Relaxed structures from a DFT study of these cases:
- an N vacancy with added F near the interface of SiO2 on GaN(1-100)
- an N vacancy near the interface of SiO2 on GaN(1-100)

They can include metastable forms and reference structures, such as a clean host or a free molecule. Learned potentials proposed many of the starting structures, and made any amorphous part.

A periodic cell (FGa80H4N79O70Si35, charge +2), relaxed in r2SCAN:
269
Lattice="12.7344 0 0 0 10.3688 0 -0.7418 0.9081 25.2844" pbc="T T T"
N 10.888 4.699 0.43
Ga 10.904 2.725 0.589
N 4.569 4.838 0.621
Ga 10.932 7.93 0.637
Ga 1.394 8.038 0.607
N 10.854 9.883 0.633
N 1.465 10.026 0.595
Ga 1.403 2.791 0.669
N 7.709 4.609 0.702
N 1.393 4.744 0.663
Ga 7.741 8.012 0.68
Ga 4.593 2.881 0.789
Ga 4.549 8.061 0.793
N 4.622 10.013 0.82
Ga 7.733 2.695 0.935
N 7.699 9.979 0.896
Ga 12.521 0.234 1.478
Ga 9.333 5.361 1.544
Ga 12.481 5.421 1.463
N 12.513 2.184 1.568
Ga 6.166 5.425 1.642
Ga 2.966 5.477 1.582
N 9.344 7.308 1.623
N 12.546 7.372 1.584
Ga 9.349 0.206 1.708
Ga 2.987 0.281 1.68
N 2.981 2.231 1.675
N 9.405 2.15 1.724
N 2.922 7.418 1.672
N 6.16 7.368 1.675
Ga 6.15 0.264 1.823
N 6.112 2.203 1.825
N 12.505 4.784 3.349
Ga 12.512 2.822 3.4
N 2.971 4.81 3.432
N 9.347 4.773 3.422
Ga 12.53 8.008 3.41
N 12.527 9.971 3.369
Ga 9.373 2.821 3.51
Ga 2.968 2.854 3.487
N 6.152 4.801 3.491
Ga 2.943 8.026 3.49
Ga 6.16 8.001 3.503
Ga 9.351 7.971 3.45
N 9.352 9.928 3.52
N 2.967 9.982 3.496
Ga 6.15 2.853 3.592
N 6.15 9.948 3.605
Ga 1.352 5.43 4.322
Ga 10.946 5.421 4.331
Ga 7.771 0.23 4.436
Ga 10.963 0.226 4.362
Ga 1.352 0.252 4.351
Ga 4.542 0.251 4.44
N 1.357 2.207 4.375
N 7.775 2.188 4.445
N 10.964 2.181 4.409
Ga 4.548 5.444 4.385
Ga 7.767 5.423 4.376
N 1.354 7.381 4.409
N 4.543 7.389 4.418
N 7.763 7.367 4.413
N 10.958 7.369 4.387
N 4.538 2.204 4.453
Ga 1.364 2.842 6.199
Ga 10.942 2.836 6.221
N 1.364 4.797 6.191
N 4.564 4.801 6.238
N 7.762 4.79 6.232
N 10.938 4.792 6.201
Ga 1.37 8.025 6.228
Ga 4.555 8.025 6.242
Ga 7.755 8.017 6.232
Ga 10.955 8.016 6.213
N 1.367 9.979 6.21
N 10.949 9.969 6.222
Ga 4.556 2.848 6.256
Ga 7.766 2.837 6.255
N 4.549 9.973 6.271
N 7.759 9.967 6.274
N 2.951 2.204 7.141
Ga 2.955 5.437 7.113
Ga 6.168 5.435 7.137
Ga 9.355 5.426 7.133
Ga 12.518 5.435 7.126
N 9.363 7.378 7.147
Ga -0.207 10.617 7.132
Ga 2.95 10.621 7.136
Ga 6.152 10.617 7.146
Ga 9.361 10.617 7.137
N 6.164 2.204 7.166
N 9.358 2.201 7.184
N 12.52 2.201 7.157
N -0.199 7.387 7.205
N 2.956 7.389 7.183
N 6.153 7.386 7.169
Ga 2.971 2.849 8.946
Ga 9.347 8.035 8.944
Ga 9.336 2.85 9.004
Ga -0.221 2.853 8.963
Ga 6.169 2.855 8.979
N -0.221 4.811 8.996
N 2.961 4.806 8.966
N 6.178 4.808 8.998
N 9.352 4.799 8.998
Ga -0.182 8.037 9.029
Ga 2.982 8.04 9.002
Ga 6.151 8.032 8.989
N -0.21 9.979 8.992
N 2.956 9.982 8.986
N 6.146 9.979 8.987
N 9.349 9.986 8.994
N 1.374 2.191 9.853
N 4.568 2.203 9.868
N 10.934 2.221 9.943
Ga 7.772 5.423 9.931
Ga 10.923 5.421 9.928
Ga 1.381 5.457 9.876
Ga 4.564 5.452 9.861
N 7.773 7.379 9.882
N 10.943 7.38 9.94
Ga 1.38 10.605 9.897
Ga 4.551 10.616 9.891
Ga 7.731 10.645 9.867
Ga 10.941 10.642 9.873
N 7.744 2.23 9.961
N 4.552 7.405 9.972
N 1.417 7.408 10.051
Ga 1.406 2.85 11.623
Ga 4.565 2.865 11.658
N 1.384 4.834 11.703
N 4.565 4.824 11.677
Ga 7.747 8.057 11.656
Ga 10.771 8.101 11.661
N 4.522 9.981 11.724
N 7.713 9.998 11.684
N 10.931 9.99 11.735
Ga 10.927 2.844 11.767
Ga 7.707 2.867 11.808
N 7.799 4.811 11.814
N 10.891 4.817 11.81
Ga 4.601 8.05 11.813
N 1.379 9.953 11.759
Ga 1.623 8.075 11.865
N 2.966 2.249 12.536
N -0.155 2.152 12.619
F -0.217 7.223 12.642
N 6.237 7.355 12.621
Ga 9.287 10.639 12.597
N 6.096 2.172 12.729
N 9.333 2.187 12.658
Ga -0.199 5.163 12.684
Ga 3.003 5.417 12.656
Ga 6.146 5.396 12.653
N 9.338 7.456 12.734
Ga -0.207 10.558 12.653
Ga 6.12 10.583 12.669
Ga 2.98 10.651 12.735
Ga 9.333 5.447 12.86
N 3.059 7.386 13.087
H 9.359 2.454 13.645
Si 2.913 2.89 14.182
O 2.867 4.479 14.17
O 5.994 4.451 14.192
O -0.246 9.514 14.236
O 6.041 9.569 14.189
O 9.157 9.844 14.207
H 2.836 10.286 14.198
Si 0.055 2.731 14.271
Si 5.778 2.875 14.342
O -0.196 4.323 14.277
Si 6.296 7.995 14.265
Si 9.122 8.255 14.309
O 9.51 5.141 14.644
O 1.532 2.302 14.797
O 4.293 2.386 14.833
O 5.132 7.088 14.927
Si 3.563 7.519 14.91
O 7.751 7.651 14.916
O 11.697 1.842 15.059
O 10.433 7.893 15.209
Si 11.917 8.418 15.165
O 6.718 2.207 15.43
O 3.651 8.96 15.681
O 2.738 6.515 15.867
O 0.022 7.423 16.032
Si 9.412 4.722 16.205
O 10.397 3.485 16.527
Si 11.367 2.234 16.603
O 7.945 4.17 16.558
Si 7.293 2.731 16.85
O 8.237 1.476 17.154
O 0.025 2.658 17.278
O 9.771 5.85 17.305
Si 3.888 9.208 17.295
O 10.751 0.956 17.367
Si 2.798 6.441 17.514
O 2.763 10.323 17.648
Si 0.103 7.611 17.693
O 0.349 9.219 17.694
O 3.649 7.74 17.953
O 5.276 9.674 17.995
O 6.3 2.986 18.074
O 3.455 5.11 18.129
O 1.285 6.608 18.091
Si 9.347 1.026 18.198
O 11.481 7.333 18.466
Si 1.454 10.053 18.557
Si 10.113 6.495 18.75
Si 0.435 2.549 18.842
O 9.024 9.953 18.766
O 1.622 3.562 19.073
O 0.869 1.032 19.159
O 8.889 7.442 19.187
O 9.432 2.19 19.316
O 4.122 2.783 19.325
Si 3.115 4.036 19.32
Si 5.713 2.568 19.516
Si 5.628 9.865 19.605
O 1.847 9.012 19.693
O 6.053 1.032 19.832
O 11.931 2.962 19.764
Si 8.537 8.867 19.853
O 10.425 5.52 20.007
O 6.925 8.981 20.042
Si 10.602 2.348 20.435
O 4.308 9.578 20.52
O 6.321 3.428 20.747
O 3.177 4.667 20.791
O 10.941 0.852 20.904
O 3.317 7.224 20.865
Si 2.93 8.77 20.858
O 8.162 5.264 21.203
O 5.499 5.86 21.221
O 9.425 9.08 21.205
Si 9.752 4.994 21.396
O 10.068 3.406 21.523
Si 3.899 5.895 21.516
Si 6.664 4.78 21.564
O 12.065 8.945 21.781
Si 10.727 9.879 21.785
O 2.07 9.117 22.163
O 10.357 5.689 22.755
Si 0.584 9.26 22.803
O 3.485 5.811 23.088
O 0.318 10.849 23.111
O 6.639 4.67 23.185
O 10.532 10.431 23.283
O 2.633 0.887 23.834
O 8.215 11.036 23.812
O 8.267 6.575 23.933
O 5.432 11.072 23.88
Si 9.871 6.444 24.116
O 5.628 6.837 24.141
O 0.544 8.401 24.165
Si 9.748 1.033 24.271
Si 1.097 1.279 24.25
Si 6.884 5.851 24.255
O 10.095 2.598 24.361
O 0.782 2.842 24.355
Si 4.034 6.631 24.359
O 10.43 7.913 24.357
Si 6.867 1.167 24.534
Si 4.034 1.303 24.49
O 4.081 2.899 24.533
O 3.463 8.108 24.512
H 7.07 8.721 24.459
O 6.973 2.739 24.658
H 0.681 5.997 24.983

A periodic cell (FGa80H4N79O70Si35), relaxed in r2SCAN:
269
Lattice="12.7344 0 0 0 10.3688 0 -0.7418 0.9081 25.2844" pbc="T T T"
N 10.882 4.702 0.42
Ga 10.898 2.728 0.582
N 4.566 4.847 0.625
Ga 10.925 7.932 0.628
Ga 1.387 8.044 0.612
N 10.849 9.886 0.618
N 1.464 10.033 0.588
Ga 1.397 2.798 0.665
N 7.701 4.612 0.695
N 1.388 4.751 0.657
Ga 7.732 8.017 0.664
Ga 4.589 2.89 0.789
Ga 4.545 8.071 0.793
N 4.619 10.023 0.807
Ga 7.728 2.7 0.93
N 7.694 9.986 0.879
Ga 12.515 0.239 1.474
Ga 9.325 5.365 1.54
Ga 12.474 5.425 1.461
N 12.507 2.189 1.556
Ga 6.162 5.432 1.647
Ga 2.96 5.484 1.586
N 9.331 7.312 1.601
N 12.536 7.376 1.572
Ga 9.343 0.211 1.697
Ga 2.984 0.289 1.676
N 2.976 2.239 1.664
N 9.4 2.155 1.712
N 2.919 7.425 1.663
N 6.156 7.375 1.662
Ga 6.146 0.271 1.816
N 6.108 2.209 1.817
N 12.495 4.787 3.337
Ga 12.503 2.825 3.397
N 2.964 4.813 3.423
N 9.333 4.775 3.408
Ga 9.332 7.974 3.436
Ga 12.518 8.01 3.403
N 12.518 9.974 3.352
Ga 9.361 2.824 3.505
Ga 2.96 2.859 3.486
N 6.143 4.804 3.484
Ga 2.938 8.03 3.486
Ga 6.151 8.005 3.498
N 9.338 9.931 3.5
N 2.962 9.987 3.481
Ga 6.142 2.856 3.591
N 6.141 9.953 3.587
Ga 1.345 0.254 4.345
Ga 1.343 5.433 4.322
Ga 10.932 5.421 4.327
N 10.937 7.369 4.348
Ga 7.759 0.232 4.432
Ga 10.95 0.228 4.35
Ga 4.536 0.254 4.438
N 1.349 2.209 4.359
N 4.53 2.207 4.441
N 7.766 2.191 4.434
N 10.953 2.183 4.39
Ga 4.54 5.447 4.391
Ga 7.756 5.426 4.382
N 1.348 7.383 4.38
N 4.539 7.391 4.402
N 7.747 7.369 4.398
Ga 1.355 2.841 6.197
Ga 10.925 2.834 6.215
N 1.356 4.795 6.175
N 4.552 4.799 6.229
N 7.745 4.789 6.224
N 10.918 4.788 6.18
Ga 1.367 8.022 6.21
Ga 4.547 8.022 6.242
Ga 7.731 8.015 6.234
Ga 10.92 8.013 6.181
N 1.359 9.978 6.184
N 10.928 9.968 6.19
Ga 4.546 2.847 6.258
Ga 7.752 2.836 6.257
N 4.541 9.973 6.251
N 7.739 9.966 6.253
N 2.941 2.2 7.126
N 12.508 2.198 7.129
Ga 2.944 5.439 7.123
Ga 9.341 5.427 7.139
Ga 12.503 5.426 7.114
N 9.335 7.377 7.113
N 12.507 7.375 7.106
Ga 2.942 10.616 7.131
Ga 9.342 10.613 7.128
Ga 12.51 10.614 7.11
N 6.152 2.2 7.157
N 9.344 2.199 7.165
Ga 6.152 5.433 7.152
N 2.953 7.389 7.152
N 6.135 7.384 7.17
Ga 6.138 10.61 7.153
Ga 2.961 2.842 8.948
Ga -0.236 8.013 8.924
Ga 9.323 8.026 8.94
N -0.231 9.969 8.936
Ga -0.239 2.847 8.951
Ga 6.154 2.845 8.989
Ga 9.324 2.842 9.004
N -0.238 4.795 8.966
N 2.949 4.795 8.959
N 6.159 4.799 8.997
N 9.338 4.788 8.988
Ga 2.966 8.032 9.005
Ga 6.121 8.017 9.022
N 2.951 9.979 8.958
N 6.13 9.968 8.976
N 9.325 9.982 8.957
N 1.357 2.197 9.83
N 10.9 7.369 9.834
N 4.555 2.184 9.86
N 7.732 2.217 9.949
N 10.923 2.215 9.917
Ga 1.356 5.448 9.877
Ga 4.54 5.445 9.888
Ga 7.761 5.415 9.937
Ga 10.92 5.428 9.925
N 1.37 7.383 9.867
N 7.752 7.367 9.87
Ga 1.362 10.606 9.863
Ga 4.535 10.589 9.905
Ga 7.721 10.626 9.867
Ga 10.923 10.625 9.855
N 4.524 7.394 9.992
Ga 1.396 2.834 11.624
Ga 4.546 2.844 11.663
N 1.375 4.839 11.718
N 4.55 4.799 11.691
Ga 7.807 8.03 11.666
Ga 11.065 8.037 11.657
Ga 0.927 8.058 11.651
N 1.354 9.947 11.669
N 4.52 9.945 11.723
N 7.711 9.976 11.668
N 10.906 9.996 11.668
Ga 10.933 2.817 11.761
Ga 7.709 2.851 11.809
N 7.804 4.797 11.809
N 10.92 4.797 11.805
Ga 4.533 8.005 11.895
N 2.953 2.188 12.511
N -0.163 2.095 12.601
N 9.331 2.161 12.639
N 6.272 7.34 12.631
Ga -0.232 10.492 12.63
Ga 9.307 10.595 12.566
N 6.095 2.146 12.718
Ga 6.144 5.394 12.652
Ga 2.996 5.457 12.723
N 9.439 7.447 12.665
Ga 2.924 10.542 12.687
Ga 6.117 10.543 12.659
Ga -0.192 5.126 12.768
Ga 9.362 5.464 12.835
N 3.214 7.323 13.22
H 9.357 2.43 13.625
F -0.242 6.755 13.903
O -0.235 9.368 14.12
Si 2.897 2.816 14.155
O 2.806 4.401 14.168
O 5.974 4.427 14.184
O 6.112 9.552 14.193
O 9.232 9.808 14.179
H 2.799 10.218 14.162
Si 0.057 2.606 14.262
Si 5.769 2.851 14.323
O -0.223 4.177 14.304
Si 6.386 7.976 14.278
Si 9.248 8.215 14.27
O 9.5 5.067 14.619
O 1.539 2.183 14.782
O 4.292 2.342 14.81
Si 3.685 7.479 14.945
O 7.861 7.628 14.874
Si 12.076 8.053 14.879
O 11.714 1.727 15.085
O 5.279 7.102 15.064
O 10.521 7.793 15.163
O 6.718 2.212 15.429
O 3.728 8.947 15.713
O 2.84 6.506 15.943
Si 9.44 4.695 16.187
O 0.122 7.577 16.155
O 10.425 3.455 16.513
Si 11.394 2.199 16.601
O 7.975 4.157 16.596
Si 7.292 2.728 16.844
O 8.231 1.471 17.167
O 0.057 2.633 17.277
O 9.811 5.821 17.297
Si 3.912 9.232 17.309
O 10.768 0.977 17.437
Si 2.812 6.511 17.579
O 2.768 10.341 17.639
Si 0.108 7.733 17.76
O 0.301 9.331 17.923
O 3.687 7.793 18.029
O 6.277 2.968 18.063
O 5.278 9.726 18.055
Si 9.344 1.028 18.207
O 3.474 5.185 18.22
O 1.315 6.736 18.18
O 11.487 7.348 18.511
Si 1.503 10.134 18.625
Si 10.133 6.494 18.729
Si 0.452 2.601 18.843
O 9.033 9.947 18.761
O 1.582 3.684 19.085
O 1.004 1.147 19.243
O 8.888 7.425 19.177
O 4.088 2.8 19.319
Si 3.1 4.075 19.345
O 9.392 2.171 19.357
Si 5.683 2.579 19.506
O 11.909 2.975 19.734
Si 5.652 9.881 19.653
Si 8.563 8.856 19.84
O 1.946 9.133 19.774
O 6.037 1.061 19.888
O 10.418 5.515 20
O 6.959 9.001 20.069
Si 10.6 2.349 20.426
O 4.396 9.553 20.643
O 6.29 3.465 20.726
O 3.191 4.642 20.848
O 10.974 0.862 20.905
O 3.296 7.219 20.892
Si 2.986 8.786 20.923
O 8.159 5.263 21.21
O 5.496 5.893 21.24
O 9.464 9.068 21.188
Si 9.752 4.992 21.385
O 10.078 3.407 21.526
Si 3.895 5.898 21.536
Si 6.654 4.796 21.557
O 12.093 8.946 21.781
Si 10.753 9.881 21.77
O 2.107 9.098 22.233
O 10.352 5.691 22.75
Si 0.602 9.253 22.814
O 3.481 5.81 23.11
O 0.325 10.844 23.114
O 6.625 4.674 23.18
O 10.534 10.432 23.269
O 2.633 0.915 23.824
O 8.214 11.043 23.797
O 8.258 6.576 23.923
O 5.43 11.089 23.866
Si 9.864 6.446 24.108
O 5.625 6.845 24.141
Si 1.096 1.287 24.248
O 0.527 8.395 24.175
Si 9.749 1.034 24.257
O 0.771 2.849 24.347
Si 6.877 5.853 24.251
O 10.416 7.917 24.345
O 10.094 2.599 24.351
Si 4.033 6.64 24.369
H 7.057 8.737 24.44
Si 6.867 1.175 24.522
Si 4.035 1.319 24.483
O 4.087 2.915 24.529
O 3.467 8.118 24.512
O 6.979 2.747 24.649
H 0.677 6.009 24.978

A periodic cell (FGa80H4N79O70Si35, charge +1, net moment 1 μB), relaxed in r2SCAN:
269
Lattice="12.7344 0 0 0 10.3688 0 -0.7418 0.9081 25.2844" pbc="T T T"
N 10.886 4.698 0.43
Ga 10.907 2.725 0.587
N 4.569 4.846 0.619
Ga 10.934 7.931 0.634
Ga 1.395 8.045 0.606
N 10.855 9.884 0.633
N 1.467 10.034 0.593
Ga 1.405 2.798 0.672
N 7.705 4.615 0.697
N 1.393 4.751 0.663
Ga 7.743 8.019 0.674
Ga 4.594 2.89 0.791
Ga 4.55 8.067 0.789
N 4.624 10.021 0.816
Ga 7.735 2.703 0.939
N 7.701 9.987 0.891
Ga 12.522 0.24 1.481
Ga 9.332 5.365 1.543
Ga 12.481 5.426 1.465
N 12.515 2.19 1.569
Ga 6.165 5.433 1.642
Ga 2.966 5.486 1.585
N 9.343 7.313 1.616
N 12.547 7.377 1.581
Ga 9.351 0.212 1.708
Ga 2.989 0.289 1.68
N 2.983 2.24 1.676
N 9.408 2.156 1.722
N 2.924 7.427 1.668
N 6.162 7.376 1.666
Ga 6.152 0.272 1.821
N 6.113 2.211 1.826
N 12.508 4.793 3.348
Ga 12.515 2.831 3.404
N 2.973 4.819 3.431
N 9.35 4.781 3.42
Ga 9.355 7.978 3.447
Ga 12.533 8.015 3.409
N 12.532 9.979 3.366
Ga 9.378 2.829 3.512
Ga 2.97 2.864 3.492
N 6.154 4.81 3.489
Ga 2.946 8.035 3.489
Ga 6.164 8.009 3.497
N 9.357 9.936 3.517
N 2.971 9.992 3.493
Ga 6.153 2.862 3.596
N 6.154 9.958 3.599
Ga 1.355 5.44 4.33
Ga 10.95 5.429 4.337
Ga 7.775 0.24 4.436
Ga 10.968 0.234 4.365
Ga 1.356 0.262 4.355
Ga 4.547 0.262 4.441
N 1.361 2.217 4.377
N 7.78 2.198 4.444
N 10.968 2.191 4.41
Ga 7.771 5.432 4.38
Ga 4.55 5.454 4.39
N 1.358 7.391 4.401
N 4.55 7.398 4.406
N 7.764 7.376 4.402
N 10.961 7.378 4.378
N 4.541 2.215 4.453
Ga 10.949 2.847 6.228
Ga 1.368 2.853 6.208
N 1.367 4.808 6.193
N 4.564 4.812 6.239
N 7.768 4.801 6.232
N 10.945 4.802 6.201
Ga 1.377 8.036 6.225
Ga 4.564 8.036 6.234
Ga 7.758 8.027 6.225
Ga 10.96 8.025 6.21
N 1.374 9.991 6.206
N 10.956 9.979 6.218
Ga 7.774 2.848 6.261
Ga 4.561 2.86 6.263
N 4.557 9.986 6.264
N 7.766 9.979 6.267
Ga -0.2 0.257 7.14
Ga 2.958 0.266 7.137
Ga 6.16 0.259 7.147
Ga 9.368 0.261 7.139
N 2.956 2.219 7.145
Ga -0.21 5.447 7.141
Ga 2.955 5.447 7.129
Ga 6.171 5.446 7.141
Ga 9.364 5.436 7.144
N 9.361 7.388 7.123
N -0.208 2.213 7.163
N 6.17 2.215 7.164
N 9.366 2.215 7.186
N -0.193 7.399 7.189
N 2.97 7.399 7.16
N 6.158 7.397 7.159
Ga 9.349 8.044 8.924
Ga -0.213 2.869 8.979
Ga 2.973 2.864 8.96
Ga 6.178 2.865 8.984
Ga 9.352 2.862 9.018
N -0.214 4.825 9.004
N 2.955 4.817 8.981
N 6.179 4.819 8.994
N 9.366 4.809 9.005
Ga -0.171 8.04 9.025
Ga 6.158 8.043 8.986
Ga 3 8.051 8.98
N -0.199 9.99 8.989
N 2.969 9.998 8.974
N 6.158 9.991 8.98
N 9.359 10 8.984
N 1.38 2.214 9.869
N 4.577 2.214 9.866
Ga 7.778 5.435 9.928
Ga 1.373 5.468 9.925
Ga 4.565 5.464 9.867
N 7.776 7.391 9.866
N 10.923 7.389 9.88
Ga 1.391 10.626 9.9
Ga 4.561 10.625 9.888
Ga 7.746 10.653 9.87
Ga 10.952 10.66 9.881
N 7.754 2.238 9.957
N 10.947 2.24 9.959
Ga 10.939 5.431 9.965
N 1.461 7.418 9.991
N 4.564 7.417 9.961
Ga 7.763 8.065 11.648
Ga 10.772 8.114 11.613
Ga 1.387 2.865 11.659
Ga 4.572 2.878 11.66
N 4.56 4.836 11.681
N 1.417 9.97 11.734
N 4.538 9.989 11.715
N 7.729 10.008 11.682
N 10.927 10 11.714
Ga 10.968 2.843 11.809
Ga 7.729 2.872 11.807
N 7.799 4.815 11.797
N 1.332 4.853 11.77
Ga 1.641 8.093 11.82
Ga 4.606 8.056 11.813
N 10.925 4.819 11.852
F -0.182 7.382 12.117
N 2.979 2.262 12.537
N -0.134 2.071 12.639
Ga 6.152 5.408 12.646
N 6.247 7.365 12.607
Ga 9.309 10.634 12.614
N 6.112 2.181 12.721
N 9.347 2.189 12.67
Ga 2.985 5.419 12.668
N 9.342 7.453 12.694
Ga -0.194 10.444 12.689
Ga 6.134 10.589 12.661
Ga 2.989 10.659 12.721
Ga 9.339 5.453 12.841
Ga -0.226 5.258 12.89
N 3.071 7.39 13.08
H 9.354 2.466 13.655
O -0.193 9.168 14.082
Si 2.941 2.885 14.189
O 2.877 4.474 14.186
O 6.01 4.461 14.185
O 6.053 9.577 14.181
O 9.202 9.81 14.208
H 2.873 10.282 14.184
Si 0.087 2.615 14.295
Si 5.808 2.885 14.332
Si 6.318 8.004 14.252
Si 9.17 8.219 14.304
O -0.251 4.178 14.352
O 9.378 5.131 14.631
O 1.587 2.26 14.821
O 4.33 2.39 14.833
Si 12.011 7.85 14.802
O 5.151 7.096 14.914
Si 3.58 7.519 14.907
O 7.768 7.653 14.895
O 11.804 1.648 15.096
O 10.447 7.754 15.17
O 6.77 2.232 15.414
O 3.671 8.955 15.687
O 2.776 6.509 15.878
O 0.031 7.218 16.035
Si 9.371 4.665 16.175
O 10.255 3.316 16.277
Si 11.312 2.162 16.555
O 7.912 4.184 16.665
Si 7.264 2.728 16.875
O 8.165 1.454 17.23
O -0.143 2.776 17.31
O 9.873 5.707 17.311
Si 3.903 9.198 17.299
O 10.71 0.919 17.374
Si 2.806 6.435 17.527
Si 0.104 7.563 17.631
O 0.409 9.152 17.627
O 2.794 10.325 17.657
O 3.66 7.735 17.969
O 5.297 9.657 18.001
O 6.203 2.953 18.053
O 3.468 5.101 18.148
O 1.304 6.597 18.118
Si 9.328 1.021 18.22
O 11.502 7.31 18.464
Si 1.446 10.029 18.502
Si 10.147 6.458 18.721
Si 0.384 2.553 18.822
O 9.019 9.964 18.828
O 0.794 1.013 19.027
O 1.617 3.521 19.015
O 8.906 7.418 19.119
O 9.466 2.221 19.299
Si 3.088 4.024 19.323
O 4.095 2.772 19.401
Si 5.69 2.545 19.525
Si 5.642 9.84 19.61
O 1.84 9.066 19.707
O 6.055 1.014 19.847
Si 8.547 8.817 19.846
O 11.974 2.937 19.875
O 10.422 5.513 20.017
O 6.933 8.94 20.047
Si 10.597 2.343 20.459
O 4.324 9.557 20.53
O 6.341 3.413 20.734
O 3.096 4.674 20.793
O 10.874 0.833 20.924
O 3.29 7.227 20.868
Si 2.924 8.78 20.852
O 8.143 5.283 21.2
O 5.455 5.822 21.204
O 9.434 8.997 21.211
Si 9.733 4.992 21.393
O 10.029 3.401 21.534
Si 3.856 5.887 21.507
Si 6.648 4.773 21.55
O 12.069 8.944 21.783
Si 10.708 9.845 21.789
O 2.076 9.127 22.171
O 10.343 5.681 22.757
Si 0.587 9.268 22.8
O 3.469 5.811 23.09
O 0.314 10.858 23.112
O 6.629 4.673 23.175
O 10.521 10.397 23.293
O 2.633 0.901 23.831
O 8.216 11.047 23.807
O 8.261 6.577 23.933
O 5.434 11.087 23.876
Si 9.866 6.44 24.115
O 5.623 6.838 24.13
Si 1.096 1.288 24.249
Si 6.878 5.851 24.248
O 0.543 8.411 24.165
Si 9.753 1.027 24.269
O 10.11 2.589 24.36
O 0.783 2.851 24.356
Si 4.029 6.635 24.353
O 10.43 7.906 24.358
Si 6.869 1.179 24.532
Si 4.034 1.313 24.488
O 4.083 2.909 24.534
O 3.465 8.114 24.508
H 7.068 8.728 24.452
O 6.979 2.75 24.658
H 0.681 6.004 24.983
